First-principles data

compound; space group; method; spin polarization of the current (negative for minority spin) [%]; smallest principal value of the plasma frequency tensor [eV]; largest principal plasma frequency [eV]; resistivity–mean free path product [10⁻¹⁶ Ω m²]; ρλ along the best axis [10⁻¹⁶ Ω m²]; ρ0λ along the worst transport axis [10⁻¹⁶ Ω m²]
Sc₃ZrN₄; Cmmm, no. 65; r²SCAN; 0.00; 4.92; 5.15; 16.7; 16.2; 17.7